Simulation summary

We ran rev-vdW-DF2 on adsorbed RuCl(CO)₂ on the Ru/Si-terminated (110) surface of CsCl-type RuSi and found that its Ru-Cl bond length within the adsorbate is 2.37 Å.